DFT results

- Cs6ZnTl6Ge6 [R-3], temperature: 300: HSE06 lattice thermal conductivity along the most conductive direction at 300 K from the Boltzmann transport equation with HSE06 0.25 W/m-K, orientation-averaged phonon thermal conductivity at 300 K excluding phonon-isotope scattering (BTE with the HSE06 hybrid functional) 0.24 W/m-K, relative contribution of four-phonon processes to the scattering of heat-carrying modes at 300 K, from the Boltzmann transport equation with HSE06 12.1 %, phonon MFP at 50% of cumulative κL at 300 K from the HSE06 Boltzmann transport equation 21.0 nm, lattice thermal conductivity κa at 300 K (Boltzmann transport, HSE06 hybrid functional) 0.25 W/m-K, phononic thermal conductivity κph parallel to the crystallographic b axis at 300 K from the BTE at the HSE06 level 0.25 W/m-K
- ScHO [P21/c]: HSE06 lattice thermal conductivity along the most conductive direction at 300 K from the Boltzmann transport equation with HSE06 37.63 W/m-K
- monoclinic ordered HgGa2Ge0.5Si0.5P4 [Pm], temperature: 300, grain: 50: HSE06 lattice thermal conductivity along the most conductive direction at 300 K from the Boltzmann transport equation with HSE06 14.15 W/m-K, orientation-averaged phonon thermal conductivity at 300 K excluding phonon-isotope scattering (BTE with the HSE06 hybrid functional) 12.96 W/m-K, relative contribution of four-phonon processes to the scattering of heat-carrying modes at 300 K, from the Boltzmann transport equation with HSE06 9.8 %, phonon MFP at 50% of cumulative κL at 300 K from the HSE06 Boltzmann transport equation 598.2 nm, lattice thermal conductivity κa at 300 K (Boltzmann transport, HSE06 hybrid functional) 12.70 W/m-K, phononic thermal conductivity κph parallel to the crystallographic b axis at 300 K from the BTE at the HSE06 level 14.15 W/m-K
- monoclinic Pt2SnO6 [P2/m], temperature: 300: HSE06 lattice thermal conductivity along the most conductive direction at 300 K from the Boltzmann transport equation with HSE06 92.97 W/m-K, orientation-averaged phonon thermal conductivity at 300 K excluding phonon-isotope scattering (BTE with the HSE06 hybrid functional) 43.36 W/m-K, relative contribution of four-phonon processes to the scattering of heat-carrying modes at 300 K, from the Boltzmann transport equation with HSE06 4.0 %, phonon MFP at 50% of cumulative κL at 300 K from the HSE06 Boltzmann transport equation 158.0 nm, lattice thermal conductivity κa at 300 K (Boltzmann transport, HSE06 hybrid functional) 17.17 W/m-K, phononic thermal conductivity κph parallel to the crystallographic b axis at 300 K from the BTE at the HSE06 level 92.97 W/m-K
- tetragonal spinel Cu2GeO4, temperature: 300: HSE06 (remark: without scattering by spins) lattice thermal conductivity along the most conductive direction at 300 K from the Boltzmann transport equation with HSE06 30.28 W/m-K, orientation-averaged phonon thermal conductivity at 300 K excluding phonon-isotope scattering (BTE with the HSE06 hybrid functional) 22.76 W/m-K, lattice thermal conductivity κa at 300 K (Boltzmann transport, HSE06 hybrid functional) 30.28 W/m-K, phononic thermal conductivity κph parallel to the crystallographic b axis at 300 K from the BTE at the HSE06 level 30.28 W/m-K, HSE06 κph(300 K) along the crystallographic c axis from the Peierls–Boltzmann equation 6.21 W/m-K
- orthorhombic Na2NiO2 [Cmc21], temperature: 300: HSE06 lattice thermal conductivity along the most conductive direction at 300 K from the Boltzmann transport equation with HSE06 20.64 W/m-K, orientation-averaged phonon thermal conductivity at 300 K excluding phonon-isotope scattering (BTE with the HSE06 hybrid functional) 9.28 W/m-K, relative contribution of four-phonon processes to the scattering of heat-carrying modes at 300 K, from the Boltzmann transport equation with HSE06 16.4 %, phonon MFP at 50% of cumulative κL at 300 K from the HSE06 Boltzmann transport equation 12.1 nm, lattice thermal conductivity κa at 300 K (Boltzmann transport, HSE06 hybrid functional) 20.64 W/m-K, phononic thermal conductivity κph parallel to the crystallographic b axis at 300 K from the BTE at the HSE06 level 3.83 W/m-K
- tetragonal Zn2AlTaN4 [I-4], temperature: 300: HSE06 lattice thermal conductivity along the most conductive direction at 300 K from the Boltzmann transport equation with HSE06 45.13 W/m-K, orientation-averaged phonon thermal conductivity at 300 K excluding phonon-isotope scattering (BTE with the HSE06 hybrid functional) 45.86 W/m-K, relative contribution of four-phonon processes to the scattering of heat-carrying modes at 300 K, from the Boltzmann transport equation with HSE06 5.0 %, phonon MFP at 50% of cumulative κL at 300 K from the HSE06 Boltzmann transport equation 234.8 nm, lattice thermal conductivity κa at 300 K (Boltzmann transport, HSE06 hybrid functional) 44.04 W/m-K, phononic thermal conductivity κph parallel to the crystallographic b axis at 300 K from the BTE at the HSE06 level 44.04 W/m-K
- zinc-blende BeS, temperature: 300: HSE06 lattice thermal conductivity along the most conductive direction at 300 K from the Boltzmann transport equation with HSE06 168.82 W/m-K, orientation-averaged phonon thermal conductivity at 300 K excluding phonon-isotope scattering (BTE with the HSE06 hybrid functional) 183.71 W/m-K, relative contribution of four-phonon processes to the scattering of heat-carrying modes at 300 K, from the Boltzmann transport equation with HSE06 5.4 %, phonon MFP at 50% of cumulative κL at 300 K from the HSE06 Boltzmann transport equation 213.9 nm, lattice thermal conductivity κa at 300 K (Boltzmann transport, HSE06 hybrid functional) 168.82 W/m-K, phononic thermal conductivity κph parallel to the crystallographic b axis at 300 K from the BTE at the HSE06 level 168.82 W/m-K
- hexagonal VSe [P63/mmc], temperature: 300: HSE06 (remark: without scattering by spins) lattice thermal conductivity along the most conductive direction at 300 K from the Boltzmann transport equation with HSE06 23.82 W/m-K, orientation-averaged phonon thermal conductivity at 300 K excluding phonon-isotope scattering (BTE with the HSE06 hybrid functional) 19.85 W/m-K, lattice thermal conductivity κa at 300 K (Boltzmann transport, HSE06 hybrid functional) 15.99 W/m-K, phononic thermal conductivity κph parallel to the crystallographic b axis at 300 K from the BTE at the HSE06 level 15.99 W/m-K, HSE06 κph(300 K) along the crystallographic c axis from the Peierls–Boltzmann equation 23.82 W/m-K
- tetragonal Ti2Nb3Co4CuGe5 [I-4m2], temperature: 300: HSE06 lattice thermal conductivity along the most conductive direction at 300 K from the Boltzmann transport equation with HSE06 22.67 W/m-K, orientation-averaged phonon thermal conductivity at 300 K excluding phonon-isotope scattering (BTE with the HSE06 hybrid functional) 20.80 W/m-K, relative contribution of four-phonon processes to the scattering of heat-carrying modes at 300 K, from the Boltzmann transport equation with HSE06 3.4 %, phonon MFP at 50% of cumulative κL at 300 K from the HSE06 Boltzmann transport equation 51.1 nm, lattice thermal conductivity κa at 300 K (Boltzmann transport, HSE06 hybrid functional) 22.67 W/m-K, phononic thermal conductivity κph parallel to the crystallographic b axis at 300 K from the BTE at the HSE06 level 22.67 W/m-K
- triclinic NbSbO5 [P-1], temperature: 300: HSE06 lattice thermal conductivity along the most conductive direction at 300 K from the Boltzmann transport equation with HSE06 18.32 W/m-K, orientation-averaged phonon thermal conductivity at 300 K excluding phonon-isotope scattering (BTE with the HSE06 hybrid functional) 14.45 W/m-K, relative contribution of four-phonon processes to the scattering of heat-carrying modes at 300 K, from the Boltzmann transport equation with HSE06 3.0 %, phonon MFP at 50% of cumulative κL at 300 K from the HSE06 Boltzmann transport equation 67.2 nm, lattice thermal conductivity κa at 300 K (Boltzmann transport, HSE06 hybrid functional) 14.50 W/m-K, phononic thermal conductivity κph parallel to the crystallographic b axis at 300 K from the BTE at the HSE06 level 16.94 W/m-K
- orthorhombic Cu5ZnPt2O8 [Immm], temperature: 300: HSE06 (remark: without scattering by spins) lattice thermal conductivity along the most conductive direction at 300 K from the Boltzmann transport equation with HSE06 27.59 W/m-K, orientation-averaged phonon thermal conductivity at 300 K excluding phonon-isotope scattering (BTE with the HSE06 hybrid functional) 23.64 W/m-K, lattice thermal conductivity κa at 300 K (Boltzmann transport, HSE06 hybrid functional) 27.59 W/m-K, phononic thermal conductivity κph parallel to the crystallographic b axis at 300 K from the BTE at the HSE06 level 25.41 W/m-K, HSE06 κph(300 K) along the crystallographic c axis from the Peierls–Boltzmann equation 16.29 W/m-K
- ZnGeTeO6 [P312], temperature: 300: HSE06 lattice thermal conductivity along the most conductive direction at 300 K from the Boltzmann transport equation with HSE06 7.35 W/m-K, orientation-averaged phonon thermal conductivity at 300 K excluding phonon-isotope scattering (BTE with the HSE06 hybrid functional) 6.50 W/m-K, relative contribution of four-phonon processes to the scattering of heat-carrying modes at 300 K, from the Boltzmann transport equation with HSE06 15.2 %, phonon MFP at 50% of cumulative κL at 300 K from the HSE06 Boltzmann transport equation 18.8 nm, lattice thermal conductivity κa at 300 K (Boltzmann transport, HSE06 hybrid functional) 7.35 W/m-K, phononic thermal conductivity κph parallel to the crystallographic b axis at 300 K from the BTE at the HSE06 level 7.35 W/m-K
- hexagonal Mg2BN2Cl [P-6m2], temperature: 300: HSE06 lattice thermal conductivity along the most conductive direction at 300 K from the Boltzmann transport equation with HSE06 11.58 W/m-K, orientation-averaged phonon thermal conductivity at 300 K excluding phonon-isotope scattering (BTE with the HSE06 hybrid functional) 10.01 W/m-K, relative contribution of four-phonon processes to the scattering of heat-carrying modes at 300 K, from the Boltzmann transport equation with HSE06 25.8 %, phonon MFP at 50% of cumulative κL at 300 K from the HSE06 Boltzmann transport equation 10.1 nm, lattice thermal conductivity κa at 300 K (Boltzmann transport, HSE06 hybrid functional) 11.58 W/m-K, phononic thermal conductivity κph parallel to the crystallographic b axis at 300 K from the BTE at the HSE06 level 11.58 W/m-K
- tetragonal ZrSn2O6 [P42/mnm], temperature: 300: HSE06 lattice thermal conductivity along the most conductive direction at 300 K from the Boltzmann transport equation with HSE06 30.91 W/m-K, orientation-averaged phonon thermal conductivity at 300 K excluding phonon-isotope scattering (BTE with the HSE06 hybrid functional) 27.31 W/m-K, relative contribution of four-phonon processes to the scattering of heat-carrying modes at 300 K, from the Boltzmann transport equation with HSE06 4.0 %, phonon MFP at 50% of cumulative κL at 300 K from the HSE06 Boltzmann transport equation 81.3 nm, lattice thermal conductivity κa at 300 K (Boltzmann transport, HSE06 hybrid functional) 24.00 W/m-K, phononic thermal conductivity κph parallel to the crystallographic b axis at 300 K from the BTE at the HSE06 level 24.00 W/m-K
- orthorhombic CsTa3O8 [Cmcm], temperature: 300: HSE06 lattice thermal conductivity along the most conductive direction at 300 K from the Boltzmann transport equation with HSE06 5.14 W/m-K, orientation-averaged phonon thermal conductivity at 300 K excluding phonon-isotope scattering (BTE with the HSE06 hybrid functional) 2.80 W/m-K, relative contribution of four-phonon processes to the scattering of heat-carrying modes at 300 K, from the Boltzmann transport equation with HSE06 7.4 %, phonon MFP at 50% of cumulative κL at 300 K from the HSE06 Boltzmann transport equation 12.1 nm, lattice thermal conductivity κa at 300 K (Boltzmann transport, HSE06 hybrid functional) 5.14 W/m-K, phononic thermal conductivity κph parallel to the crystallographic b axis at 300 K from the BTE at the HSE06 level 0.97 W/m-K
- orthorhombic In2HfO5 [Pnma]: HSE06 lattice thermal conductivity along the most conductive direction at 300 K from the Boltzmann transport equation with HSE06 2.90 W/m-K
- monoclinic GaCrVO4F [C2/m], temperature: 300: HSE06 (remark: without scattering by spins) lattice thermal conductivity along the most conductive direction at 300 K from the Boltzmann transport equation with HSE06 43.07 W/m-K, orientation-averaged phonon thermal conductivity at 300 K excluding phonon-isotope scattering (BTE with the HSE06 hybrid functional) 23.02 W/m-K, lattice thermal conductivity κa at 300 K (Boltzmann transport, HSE06 hybrid functional) 13.96 W/m-K, phononic thermal conductivity κph parallel to the crystallographic b axis at 300 K from the BTE at the HSE06 level 43.07 W/m-K, HSE06 κph(300 K) along the crystallographic c axis from the Peierls–Boltzmann equation 11.31 W/m-K
- ErHS [P-6m2], temperature: 300, grain: 20: HSE06 lattice thermal conductivity along the most conductive direction at 300 K from the Boltzmann transport equation with HSE06 23.75 W/m-K, orientation-averaged phonon thermal conductivity at 300 K excluding phonon-isotope scattering (BTE with the HSE06 hybrid functional) 23.67 W/m-K, relative contribution of four-phonon processes to the scattering of heat-carrying modes at 300 K, from the Boltzmann transport equation with HSE06 4.2 %, phonon MFP at 50% of cumulative κL at 300 K from the HSE06 Boltzmann transport equation 97.9 nm, lattice thermal conductivity κa at 300 K (Boltzmann transport, HSE06 hybrid functional) 23.75 W/m-K, phononic thermal conductivity κph parallel to the crystallographic b axis at 300 K from the BTE at the HSE06 level 23.75 W/m-K
- MgAl2O4 spinel, temperature: 300, grain: 20: HSE06 lattice thermal conductivity along the most conductive direction at 300 K from the Boltzmann transport equation with HSE06 36.16 W/m-K, orientation-averaged phonon thermal conductivity at 300 K excluding phonon-isotope scattering (BTE with the HSE06 hybrid functional) 36.60 W/m-K, relative contribution of four-phonon processes to the scattering of heat-carrying modes at 300 K, from the Boltzmann transport equation with HSE06 2.6 %, phonon MFP at 50% of cumulative κL at 300 K from the HSE06 Boltzmann transport equation 88.4 nm, lattice thermal conductivity κa at 300 K (Boltzmann transport, HSE06 hybrid functional) 36.16 W/m-K, phononic thermal conductivity κph parallel to the crystallographic b axis at 300 K from the BTE at the HSE06 level 36.16 W/m-K [experiment: thermal conductivity 15.1 W/(m K) (spinel, ceramic)]
- trigonal Pr2O2S [P-3m1], temperature: 300: HSE06 lattice thermal conductivity along the most conductive direction at 300 K from the Boltzmann transport equation with HSE06 14.78 W/m-K, orientation-averaged phonon thermal conductivity at 300 K excluding phonon-isotope scattering (BTE with the HSE06 hybrid functional) 13.14 W/m-K, relative contribution of four-phonon processes to the scattering of heat-carrying modes at 300 K, from the Boltzmann transport equation with HSE06 4.0 %, phonon MFP at 50% of cumulative κL at 300 K from the HSE06 Boltzmann transport equation 71.0 nm, lattice thermal conductivity κa at 300 K (Boltzmann transport, HSE06 hybrid functional) 14.78 W/m-K, phononic thermal conductivity κph parallel to the crystallographic b axis at 300 K from the BTE at the HSE06 level 14.78 W/m-K
- orthorhombic La4O4Se2S [Amm2]: HSE06 lattice thermal conductivity along the most conductive direction at 300 K from the Boltzmann transport equation with HSE06 5.19 W/m-K
- rhombohedral GeV(BO3)2 [R-3], temperature: 300: HSE06 (remark: without scattering by spins) lattice thermal conductivity along the most conductive direction at 300 K from the Boltzmann transport equation with HSE06 28.68 W/m-K, orientation-averaged phonon thermal conductivity at 300 K excluding phonon-isotope scattering (BTE with the HSE06 hybrid functional) 25.51 W/m-K, lattice thermal conductivity κa at 300 K (Boltzmann transport, HSE06 hybrid functional) 28.68 W/m-K, phononic thermal conductivity κph parallel to the crystallographic b axis at 300 K from the BTE at the HSE06 level 28.68 W/m-K, HSE06 κph(300 K) along the crystallographic c axis from the Peierls–Boltzmann equation 16.97 W/m-K
- orthorhombic LiBaN [Pca21], temperature: 300: HSE06 lattice thermal conductivity along the most conductive direction at 300 K from the Boltzmann transport equation with HSE06 4.77 W/m-K, orientation-averaged phonon thermal conductivity at 300 K excluding phonon-isotope scattering (BTE with the HSE06 hybrid functional) 2.77 W/m-K, relative contribution of four-phonon processes to the scattering of heat-carrying modes at 300 K, from the Boltzmann transport equation with HSE06 8.0 %, phonon MFP at 50% of cumulative κL at 300 K from the HSE06 Boltzmann transport equation 9.9 nm, lattice thermal conductivity κa at 300 K (Boltzmann transport, HSE06 hybrid functional) 1.79 W/m-K, phononic thermal conductivity κph parallel to the crystallographic b axis at 300 K from the BTE at the HSE06 level 4.77 W/m-K
- CuMnF6 [P-1], temperature: 300: HSE06 (remark: without scattering by spins) lattice thermal conductivity along the most conductive direction at 300 K from the Boltzmann transport equation with HSE06 4.54 W/m-K, orientation-averaged phonon thermal conductivity at 300 K excluding phonon-isotope scattering (BTE with the HSE06 hybrid functional) 3.46 W/m-K, lattice thermal conductivity κa at 300 K (Boltzmann transport, HSE06 hybrid functional) 3.35 W/m-K, phononic thermal conductivity κph parallel to the crystallographic b axis at 300 K from the BTE at the HSE06 level 3.42 W/m-K, HSE06 κph(300 K) along the crystallographic c axis from the Peierls–Boltzmann equation 4.51 W/m-K
- 3C-SiC, temperature: 300: HSE06 lattice thermal conductivity along the most conductive direction at 300 K from the Boltzmann transport equation with HSE06 529.86 W/m-K, orientation-averaged phonon thermal conductivity at 300 K excluding phonon-isotope scattering (BTE with the HSE06 hybrid functional) 624.31 W/m-K, relative contribution of four-phonon processes to the scattering of heat-carrying modes at 300 K, from the Boltzmann transport equation with HSE06 1.3 %, phonon MFP at 50% of cumulative κL at 300 K from the HSE06 Boltzmann transport equation 570.2 nm, lattice thermal conductivity κa at 300 K (Boltzmann transport, HSE06 hybrid functional) 529.86 W/m-K, phononic thermal conductivity κph parallel to the crystallographic b axis at 300 K from the BTE at the HSE06 level 529.86 W/m-K [experiment: thermal conductivity 490 W/(m K) (β (3C), single crystal, 300 K)]
- ZnO [F-43m], temperature: 300: HSE06 lattice thermal conductivity along the most conductive direction at 300 K from the Boltzmann transport equation with HSE06 59.68 W/m-K, orientation-averaged phonon thermal conductivity at 300 K excluding phonon-isotope scattering (BTE with the HSE06 hybrid functional) 66.97 W/m-K, relative contribution of four-phonon processes to the scattering of heat-carrying modes at 300 K, from the Boltzmann transport equation with HSE06 11.5 %, phonon MFP at 50% of cumulative κL at 300 K from the HSE06 Boltzmann transport equation 150.4 nm, lattice thermal conductivity κa at 300 K (Boltzmann transport, HSE06 hybrid functional) 59.68 W/m-K, phononic thermal conductivity κph parallel to the crystallographic b axis at 300 K from the BTE at the HSE06 level 59.68 W/m-K [experiment: ZnO (wurtzite, P63mc): thermal conductivity 60 W/(m K) (in the basal plane)]
- monoclinic Rb3Ca2VMo2O12 [C2/c], temperature: 300: HSE06 lattice thermal conductivity along the most conductive direction at 300 K from the Boltzmann transport equation with HSE06 0.61 W/m-K, orientation-averaged phonon thermal conductivity at 300 K excluding phonon-isotope scattering (BTE with the HSE06 hybrid functional) 0.56 W/m-K, relative contribution of four-phonon processes to the scattering of heat-carrying modes at 300 K, from the Boltzmann transport equation with HSE06 28.4 %, phonon MFP at 50% of cumulative κL at 300 K from the HSE06 Boltzmann transport equation 4.9 nm, lattice thermal conductivity κa at 300 K (Boltzmann transport, HSE06 hybrid functional) 0.58 W/m-K, phononic thermal conductivity κph parallel to the crystallographic b axis at 300 K from the BTE at the HSE06 level 0.54 W/m-K
- tetragonal ordered Ba0.25Sr0.75TiO3 [I4mm]: HSE06 lattice thermal conductivity along the most conductive direction at 300 K from the Boltzmann transport equation with HSE06 4.79 W/m-K
- rhombohedral Zn2GeO4 [R-3], temperature: 300: HSE06 lattice thermal conductivity along the most conductive direction at 300 K from the Boltzmann transport equation with HSE06 10.08 W/m-K, orientation-averaged phonon thermal conductivity at 300 K excluding phonon-isotope scattering (BTE with the HSE06 hybrid functional) 6.83 W/m-K, relative contribution of four-phonon processes to the scattering of heat-carrying modes at 300 K, from the Boltzmann transport equation with HSE06 9.7 %, phonon MFP at 50% of cumulative κL at 300 K from the HSE06 Boltzmann transport equation 64.9 nm, lattice thermal conductivity κa at 300 K (Boltzmann transport, HSE06 hybrid functional) 5.06 W/m-K, phononic thermal conductivity κph parallel to the crystallographic b axis at 300 K from the BTE at the HSE06 level 5.06 W/m-K
- monoclinic Cs2RbCa2VMo2O12 [C2/c], temperature: 300: HSE06 lattice thermal conductivity along the most conductive direction at 300 K from the Boltzmann transport equation with HSE06 0.86 W/m-K, orientation-averaged phonon thermal conductivity at 300 K excluding phonon-isotope scattering (BTE with the HSE06 hybrid functional) 0.70 W/m-K, relative contribution of four-phonon processes to the scattering of heat-carrying modes at 300 K, from the Boltzmann transport equation with HSE06 30.5 %, phonon MFP at 50% of cumulative κL at 300 K from the HSE06 Boltzmann transport equation 2.5 nm, lattice thermal conductivity κa at 300 K (Boltzmann transport, HSE06 hybrid functional) 0.75 W/m-K, phononic thermal conductivity κph parallel to the crystallographic b axis at 300 K from the BTE at the HSE06 level 0.56 W/m-K
- CsCuO [I4/mmm], temperature: 300: HSE06 lattice thermal conductivity along the most conductive direction at 300 K from the Boltzmann transport equation with HSE06 0.88 W/m-K, orientation-averaged phonon thermal conductivity at 300 K excluding phonon-isotope scattering (BTE with the HSE06 hybrid functional) 0.87 W/m-K, relative contribution of four-phonon processes to the scattering of heat-carrying modes at 300 K, from the Boltzmann transport equation with HSE06 14.9 %, phonon MFP at 50% of cumulative κL at 300 K from the HSE06 Boltzmann transport equation 9.0 nm, lattice thermal conductivity κa at 300 K (Boltzmann transport, HSE06 hybrid functional) 0.86 W/m-K, phononic thermal conductivity κph parallel to the crystallographic b axis at 300 K from the BTE at the HSE06 level 0.86 W/m-K